Simulation summary

TiSn3S6Se2 (space group C2) by LDA (remark: doubtful: it includes the strain energy of another functional's geometry) → E_form -0.64 eV atom⁻¹
V2NbB4 (space group Immm, orthorhombic) by LDA → calculated energy gap 0.00 eV
C40 NbSi2, +3% biaxial strain parallel to (10-10) by rSCAN → mean density of states in a window of roughly ±0.2 eV centred on EF 0.387 states/eV per atom
RbCrI3 (space group C2/m, monoclinic), opposite spins on successive (001) layers by PBEsol → net magnetic moment μ 0.00 Bohr magnetons per atom
DyHO2 (space group P2_1/m, monoclinic) by OFR2 → net magnetic moment μ 1.25 Bohr magnetons per atom
Mn7Co (space group R-3m, rhombohedral) by r2SCAN → mean density of states in a window of roughly ±0.2 eV centred on EF 0.718 states/eV per atom, spin polarisation near the Fermi level -55.78 %, G_Hill 48.09 GPa, Hill-averaged Young's modulus 121.9 GPa, elastic tensor component C11 181.4 GPa, elastic tensor component C12 57.67 GPa
Fe3C (space group P6322), -2.25% biaxial strain in the (0001) plane, other dimensions held by PBEsol → nearest-neighbor distance averaged over all atoms 1.865 angstrom, shortest Fe–neighbor distance in the first coordination shell 1.865 angstrom, maximum first-shell bond length around iron 1.865 angstrom
Ag3AlGa2S6 (space group P31m, trigonal), P31m ordering, 33% unlike pairs by PBEsol → volume per atom 18.2 Å³/atom
SrNi3O4 (space group Pm-3n) by CHGNet 0.3.0 (machine-learned potential) → bulk modulus 135 GPa
In2S3 (space group Cc, monoclinic), under uniaxial strain of -3% in the [010] direction by CAM-B3LYP → calculated lowest direct band-gap energy E_dir 5.394 eV; vs expt.: unstrained In2S3 (β, I41/amd): smallest direct gap = 2.03 eV (300 K, optical)
WOBr4 (space group I4, tetragonal), -2.25% biaxial strain parallel to (001) by LDA → volume per atom 22.6 Å³/atom
NaSnCl3 (space group Pm) by HSE06 → calculated energy gap 3.92 eV
TaTiSi (space group P4/nmm, tetragonal) by LDA → volume per atom 15.9 Å³/atom
Li2PtCl6 (space group Fm-3m, cubic) by rSCAN (remark: doubtful: it includes the strain energy of another functional's geometry) → E_form -1.10 eV atom⁻¹
NbSn2 (space group P6_422, hexagonal) by TM (remark: doubtful: it includes the strain energy of another functional's geometry) → ΔE (vs. Fddd phase) -30.52 meV per atom
AgNiRhCl6 (space group P-31m, trigonal) by rev-vdW-DF2 → E_form -0.69 eV atom⁻¹